crystal & case & method & remark & result \\
\hline
amorphous SiO2 with 4.1 OH per nm² & C atom (in C3H8HfN; bonded to 3 H and N) of the adsorbed product of the step O-H* + (O)2Hf(NEtMe)2* → (O)3Hf(NEtMe)* + HNEtMe (earlier: Hf(NEtMe)4 binds at O-H and loses NEtMe as HNEtMe, then the grafted group loses NEtMe as HNEtMe to another O-H), coverage 0.69 per nm² & PBEsol ΔSCF on r2SCAN+rVV10 geometries & not checked against measurements; one small patch, and a learned potential made the glass; the surface is metastable, as it has a lower form; the product may have lower forms & change in C 1s binding energy from its value for C bonded to 3 H and one N in tetrakis(ethylmethylamido)hafnium(IV) vapour 0.57 eV \\
second transition state in the aqueous cleavage of the Si-N bond of Si(NHSiH3)(NH2)2-NHSiH3 (a cluster model of silicon nitride) by acid hydrolysis with H3O⁺ & 3 further explicit waters, etchant at 1 mol/L, associative path; at this point: 3 H transfers & ωB97M-V/SMD//B3LYP-D4 & - & Wiberg bond order (WBO) of the silicon–nitrogen bond to the leaving group 0.76; IAO partial charge of the central Si 1.72 e; net atomic charge of the leaving N from IAO population analysis -1.18 e \\
Si & (Oᵢ + Nᵢ) complex, charge 0, spin 1/2, about Cs symmetry, nucleus: Si with 4 Si at 2.36 to 2.43 Å, 5.63 Å from the atom with the most spin & r2SCAN on HSE06 geometries & this charge is never the stable one & integrated spin magnetization in the atom's Voronoi volume 0.056 electrons \\
amorphous multicomponent oxide with In, Ga and Zn cations in a mole ratio of 2:1:3 & Zn atom (neighbours O at 1.89, 1.99, 2.02 and 2.04 Å; nearest metal In at 3.03 Å; 5.02 Å from the defect) at an O vacancy holding one H (charge 0; as H on metal; the missing O was bonded to 2 In and 2 Zn; nearest metals Zn at 1.9 Å, In at 2.0 Å, Zn at 2.0 Å, In at 2.5 Å and In at 3.5 Å) & LAK on r2SCAN geometries & not checked against measurements; a learned potential made the glass; it may ionize in a larger cell; the isotropic part lacks core polarization; this form is never the stable one in HSE06 & isotropic value of the ⁶⁷Zn hyperfine A tensor 25.6 MHz; ⁶⁷Zn HFC tensor principal value of least magnitude 24.6 MHz; principal value of A(⁶⁷Zn) with the second-largest magnitude 24.8 MHz; largest-magnitude principal component of the zinc-67 hyperfine interaction 27.5 MHz \\